[r²SCAN on HSE06 geometries] zinc-blende GaAs (space group F-43m), S on As's site next to a vacancy of Ga, charge 0, spin 1, about Cs symmetry, nucleus: As with 4 Ga at 2.45 to 2.48 Å, 4.09 Å from the atom with the most spin, mean of 2 alike (remark: the ground state is unsure): ⁷⁵As NQCC = 14.3 MHz, site spin magnetisation (Voronoi-cell integration) = 0.046 electrons
[r²SCAN+rVV10] amorphous GeS2, reaction Ge-S + HBr → Ge-Br + H-S of one molecule with one Ge-S bond, at one 2.27 Å bond picked as typical, with the attacked Ge bonded to 4 S, and the leaving S to 2 Ge at an angle of 82° to the bond, at the transition state (remark: a learned potential made the glass): net atomic charge on the attacked Ge (Bader) = 1.36 e, Bader effective charge of the departing S atom = -0.33 e, net Bader charge on the reacting molecule's Br = -0.51 e, net atomic charge of the transferred H from Bader analysis = 0.06 e
[PW6B95-D3(BJ)//ωB97X-D3(BJ)] the reactant complex of the gas-phase ligand exchange CuCl + GeH4 → CuH + GeH3Cl, singlet (remark: not checked against measurements): H − H(separated reactants) at 298 K = -88.2 kJ mol⁻¹
[RPBE on rescaled r²SCAN geometries] CMo (space group P-6m2, No. 187), bound F–vacancy pair, with the vacancy on the Mo site,, V_Mo-trapped F, 5 Mo/4 C coordination, host C relaxed away from lattice sites, V_Mo formation counted, F delivered by HF with H2 evolved, pure Mo reference (remark: not checked against measurements): solution energy without ZPE correction = 7.19 eV, ZPE-corrected solution energy (ZPE from r2SCAN) = 7.15 eV
[HSE06 on r²SCAN geometries] a-InGaZnO4 (cooling rate 3 K/ps), Ga atom (bonded to 4 O; 2.73 Å from the defect) at an O vacancy holding one H (charge -1; as H on metal; the missing O was bonded to 3 Ga; nearest metals Ga at 1.7 Å, Ga at 2.0 Å, Ga at 2.2 Å, Ga at 3.0 Å and Zn at 3.3 Å) (remark: such values missed their lab check; a learned potential made the glass; metals trap two of the electrons, and in HSE06 such forms are almost never as stable as charge +1): ⁷¹Ga QCC (C_Q) = 24.8 MHz
[harmonic transition-state theory on r²SCAN+rVV10//rev-vdW-DF2] reaction RhCp(CO)* → Rh(CO)* + (Cp)* on Rh(100) (remark: the same calculation in rev-vdW-DF2 missed its lab check on barriers): log10 of the site-normalized backward rate constant in s⁻¹ at unit coverages, 300 °C = 5.0
[r²SCAN+rVV10] (OH + H)/Ge(100)-(2×1) (one pair on each dimer, every OH on the same side of the row), etch step (*Ge)2(*GeH)Ge(OH) + HF(g) → (*Ge)2(*GeH)GeF + H2O(g) (HF replacing OH), reacting Ge with initial Ge–O 1.80 Å and Ge–Ge 2.44, 2.45, 2.52 Å, 1.80 Å bond cleaved, 1.28 nm² supercell (remark: its k-points omit Γ, so the gap may be too wide): vacuum-referenced energy of the slab's lowest unoccupied state after reaction and desorption of any volatile product = -3.95 eV
[HSE06] Ga vacancy near the GaN(1-100)/SiO2 interface, 0.6 Å deep in GaN from interface 2, site coordinated by 3 N and 1 O (remark: one site in one model; this method missed its lab check): isotropic hyperfine coupling constant A_iso of the 14N nucleus with the most spin density, charge state -2 = 35.0 MHz
[r2SCAN] InN (space group P63mc, No. 186), WZ, [2-1-10] tension, other σij = 0: true stress at 15% tensile strain = 18.0 GPa, true stress at 17.5% tensile strain = 19.6 GPa, true stress at 18.7% tensile strain = 19.7 GPa, true stress at 20% tensile strain = 19.6 GPa
[r2SCAN] monoclinic O2Zr (space group P21/c, No. 14), Si on the Zr site neighboring Nb on the Zr site, in the q = +1 charge state (remark: such values missed their lab check, which had only other elements): initial-state Zr 3d core-level binding energy shift relative to the pristine crystal for an atom 2.9 Å from the defect center = 0.41 eV, initial-state Zr 3d core-level binding energy shift relative to the pristine crystal for an atom 4.0 Å from the defect center = 0.40 eV, initial-state Zr 3d core-level binding energy shift relative to the pristine crystal for an atom 4.5 Å from the defect center = 0.45 eV, initial-state Zr 3d core-level binding energy shift relative to the pristine crystal for an atom 4.7 Å from the defect center = 0.06 eV
[HSE06] MgSe8Zn7 (space group F-43m, No. 216), N at an interstitial site, ordered phase of the alloy: nearest-neighbour N–Se distance, charge state +1 = 1.72 Å, nearest-neighbour N–Se distance, charge state 0 = 1.83 Å, nearest-neighbour N–Zn distance, charge state -1 = 1.92 Å
[PBE0-D4//rev-vdW-DF2] solid Pd(C8H8F6NO2)2 (C8H8F6NO2 has SMILES COCCN=C(C=C([O-])C(F)(F)F)C(F)(F)F), molecular crystal, space group P-1, 2 formula units per primitive cell, an ordered model of a disordered crystal (remark: the same calculation in rev-vdW-DF2 missed its lab check on differences between like compounds; melting and decomposition are ignored; this method overstates metal-organics' vapor pressures, on average over tenfold): base-10 logarithm of the vapor pressure in Pa at 25 °C = -0.7, base-10 logarithm of the vapor pressure in Pa at 100 °C = 3.2, base-10 logarithm of the vapor pressure in Pa at 150 °C = 5.1, base-10 logarithm of the vapor pressure in Pa at 200 °C = 6.5, equilibrium sublimation temperature at p = 1 Torr = 348 K
[optB88-vdW on rev-vdW-DF2 geometries] bare Ag(111) surface, ordered monolayer of the phosphonic acid C11H26NO3P (R-PO(OH)2 → RPO3H* + ½ H2, R = 11-aminoundecyl) (remark: this kind of calculation missed its lab check): packing density with the lowest energy per molecule among 3.47, 3.97 and 4.63 = 3.97 molecules/nm²
[optB86b-vdW] 4L GaSe (AbbA/CaaC/AbbA/BccB), site order: bottom to top, uppercase = anion (remark: not checked against measurements): lattice constant (fixed at the monolayer value) = 3.773 Å, Δφ (electrostatic potential in vacuum, above minus below) = -23.5 mV, vertical 2D polarization (up is positive) = -0.208 pC/m
[G0W0@ωB97X-D3(BJ)//ωB97X-D3(BJ)] gaseous Zr(OMe)4(OMe2), name: (dimethyl ether)tetramethoxozirconium (remark: not checked against measurements): BE of occupied level 1 (levels counted from the highest, degeneracies grouped) = 9.6 eV, BE of occupied level 2 (levels counted from the highest, degeneracies grouped) = 9.9 eV, BE of occupied level 3 (levels counted from the highest, degeneracies grouped) = 10.2 eV, BE of occupied level 4 (levels counted from the highest, degeneracies grouped) = 10.7 eV, BE of occupied level 5 (levels counted from the highest, degeneracies grouped) = 11.1 eV, BE of occupied level 6 (levels counted from the highest, degeneracies grouped) = 12.9 eV
[r2SCAN] amorphous InGaZnO_x (In/Ga/Zn molar ratio 2/1/2), Ga atom (bonded to 4 O; 3.42 Å from the defect) at an O vacancy holding one H (charge +1; as H on metal; the missing O was bonded to 3 In and 1 Zn; nearest metals In at 1.8 Å, Zn at 2.0 Å, In at 2.2 Å, Ga at 3.5 Å and Zn at 3.7 Å) (remark: such values missed their lab check; a learned potential made the glass; includes a lasting rearrangement of the glass): ⁷¹Ga QCC (C_Q) = -8.9 MHz, EFG tensor asymmetry = 0.75
[LDA] polar orthorhombic (Pca21) Hf0.25Zr0.75O2 with La on 6.25% of the cation sites and compensating vacancies on 1.56% of the O sites, stress-free, one quasi-random Zr23Hf7La2O63 cell, single domain, axis 1 the long one and 3 along the polarization as counted from fluorite (remark: not checked against measurements): e33 = -1.76 C/m2, e31 = -1.17 C/m2, e32 = -1.68 C/m2, e15 = -0.19 C/m2, e24 = 0.69 C/m2
[harmonic transition-state theory on rev-vdW-DF2] the reaction CH2NH2* → CH2* + NH2* on Al-terminated D023-ZrAl3(110) (remark: this method missed its lab check on barriers): decadic logarithm of the forward rate coefficient in s⁻¹ at 200 °C = -1.4, decadic logarithm of the forward rate coefficient in s⁻¹ at 300 °C = 1.4, decadic logarithm of the forward rate coefficient in s⁻¹ at 400 °C = 3.4, log10 of the site-normalized backward rate constant in s⁻¹ at unit coverages, 300 °C = -10.2
[HSE06 ΔSCF on r²SCAN geometries] amorphous In-Zn oxide (In:Zn = 1:3), In atom (with a share of the trapped electrons; neighbours O at 2.19, 2.21, 2.24 and 2.36 Å; H at 2.32 Å; nearest metal In at 2.88 Å; 2.06 Å from the defect) at an O vacancy holding one H (charge -1; as H on metal; the missing O was bonded to 2 In and 1 Zn; nearest metals Zn at 1.9 Å, In at 2.1 Å, In at 2.2 Å, Zn at 2.6 Å and Zn at 2.9 Å) (remark: not checked against measurements; a learned potential made the glass; it may ionize in a larger cell; metals trap two of the electrons, and in HSE06 such forms are almost never as stable as charge +1; without the cell's charged background, about 0.2 eV higher per unit of positive charge): In 3d core-level binding energy shift relative to the In average in the defect-free film = -0.32 eV
[HSE06 on r²SCAN geometries] a-GaZnO (Ga:Zn = 5:1), O atom (bonded to 3 Ga and 1 Zn; 2.72 Å from the defect) at an O vacancy holding one H (charge -1; as H on metal; the missing O was bonded to 3 Ga; nearest metals Ga at 1.6 Å, Ga at 1.7 Å, Ga at 2.2 Å, Ga at 3.2 Å and Ga at 3.3 Å) (remark: such values missed their lab check; a learned potential made the glass; metals trap two of the electrons): nuclear quadrupole coupling constant C_Q of ¹⁷O = 3.64 MHz
[r²SCAN on HSE06 geometries] beta-Ga2O3, Ge on the Ga site neighboring Ca on the Ga site, charge +1, spin 1/2, on the Ga site with 4 O at a mean 1.84 Å and the Ga site with 6 O at a mean 2.00 Å, about C1 symmetry, nucleus: O with 2 Ga at 1.91 to 2.07 Å and 1 Ca at 2.31 Å, with the most spin: ¹⁷O nuclear quadrupole coupling e²Qq/h = -11.6 MHz, site spin magnetisation (Voronoi-cell integration) = 0.723 electrons
[r²SCAN+rVV10 + harmonic transition-state theory on rescaled r²SCAN geometries and vibrations] IrSi (space group Pnma, No. 62), interstitial Ar diffusion, Ar pushing Si off its site, highest-D direction [010], at 1 bar Ar, treated as dilute with compound formation neglected (remark: not checked against measurements; the small cell strains the interstitial, raising its energy; the small cell strains the saddle, raising its energy; one saddle of the network is mostly a move of host atoms, with an assumed prefactor; a lower path may have been missed): log10 P (permeability in atoms/m/s, T = 100 °C) = -126.0, log10 P (permeability in atoms/m/s, T = 400 °C) = -63.4, log10 P (permeability in atoms/m/s, T = 800 °C) = -34.3
[HISS] carbon interstitial near the interface of nitrided SiO2 on polar 4H-SiC surfaces, 0.6 Å into the amorphous SiO2 from interface 2, the C face, (000-1), of 4H-SiC against nitrided SiO2, bonded to 2 C at charge +2, bonded to 1 C + 3 Si at charge -2, Fermi level at the VBM of 4H-SiC, against graphite (remark: one site in one model; includes a wider rearrangement of the stack; the defect moves or rebonds away from this site; not converged with the cell's size; not checked against measurements): formation energy (q = +1) = -0.83 eV
[LAK on r²SCAN geometries] amorphous InGaZnO_x (In/Ga/Zn molar ratio 3/2/1), In atom (bonded to 6 O; to 5 O without the defect; 2.86 Å from the defect) at interstitial H (charge +1; as a hydroxyl; nearest metals Ga at 2.4 Å, Ga at 2.6 Å, Ga at 2.6 Å, In at 2.6 Å and In at 2.9 Å) (remark: such values missed their lab check, which had only other elements; a learned potential made the glass): ¹¹⁵In quadrupolar coupling constant C_Q = 190 MHz
[PBE0-D3(BJ)/SMD//B3LYP-D4] Ge-Ge bond cleavage in Ge(GeH3)(OH)2-GeH3 (a cluster model of germanium) by HF2⁻ in aqueous solution, 2 more waters included explicitly, 1 mol dm⁻³ etchant, proceeds directly with no adduct (remark: this method missed its lab check; the change with temperature is unreliable; ωB97M-V's barriers for Ge and SiGe are far above those from measured etch rates): log10 of the per-bond transition state theory rate in s⁻¹ at 80 °C in 1 M etchant = -6.3
[RPBE on r²SCAN geometries] C2SiTi3 (space group P63/mmc, No. 194), Ga on the Ti site, lowest-energy inequivalent site (remark: not checked against measurements): solution energy of Ga relative to bulk Ga and bulk Ti = 3.70 eV
[ωB97X-D3(BJ)] vapor-phase conversion of TaI5 and CH3 into TaI4 and CH3I by an abstraction mechanism: 298 K reaction entropy at 1 bar = 16.4 J/(mol K)
[r²SCAN molecular dynamics] β-phase Si3N4(0001) with F at 6.0 per nm² and NH at 6.0 per nm², recoil ejection of SiF from the surface, single-trajectory MD, 21.86 eV recoil of the whole SiF group along the outward surface normal, 3 Si-N bonds to the surface, Si 1.28 Å below the highest atom, 1.50 nm² cell, 0 K, departing fragment including ligands taken along by the kicked atoms and excluding any that broke off: sum of the atomic-sphere magnetic moments of the departing fragment at 76.17 fs = 0.17 μ_B, sum of the atomic-sphere magnetic moments of the departing fragment at 119.61 fs = 0.02 μ_B
[harmonic transition-state theory on r²SCAN+rVV10//rev-vdW-DF2] reaction Ni(Me-amd)2* → Ni(CH3NC(CH3)NCH2)(Me-amd)* + H* on Ni/Si-terminated NiSi(111) precovered with 2.6 Si per nm², 1.54 nm² cell, Me-amd: N,N'-dimethylacetamidinate (remark: the same calculation in rev-vdW-DF2 missed its lab check on clean surfaces' barriers; the saddle has no imaginary mode on a rigid slab; DFT didn't follow the whole path; may be too fast, as any rise to the separated fragments isn't counted): log10 of the reactive sticking probability at 300 °C = 0.0
[r²SCAN on HSE06 geometries] GaN, P on the N site neighboring F on the N site, charge +1, spin 1/2, about C1 symmetry, nucleus: N with 4 Ga at 1.92 to 1.96 Å, 3.43 Å from the atom with the most spin, mean of 2 alike (remark: this charge is never the stable one): site spin magnetisation (Voronoi-cell integration) = 0.062 electrons
[r2SCAN] amorphous InGaZnO_x (In/Ga/Zn molar ratio 1/4/1), O atom (bonded to 4 Ga at 1.85 to 2.26 Å), non-defective cell, melt-quench realization 4 (remark: such values missed their lab check; a learned potential made the glass): nuclear quadrupole coupling constant C_Q of ¹⁷O = 2.98 MHz, EFG tensor asymmetry = 0.83
[RPBE on rescaled r²SCAN geometries] Al2Au (space group Fm-3m, No. 225), bound P–vacancy pair, with the vacancy on the Al site,, P coordination: 4 Au + 6 Al (remark: not checked against measurements; the lowest interstitial has a host atom off its site, which may take a high barrier to reach; in the undisturbed crystal it would dissolve less, bind to vacancies more strongly and perhaps move faster): binding energy of interstitial phosphorus to the vacancy excluding ZPE (positive for attraction) = 1.97 eV, energy released when the vacancy captures an interstitial P atom (positive if exothermic, with r²SCAN zero-point correction) = 1.97 eV